hexagonal CuKSe (space group P6$_{3}$/mmc, No. 194) by DFT (r2SCAN) => static dielectric constant used in the polaron calculation 9.5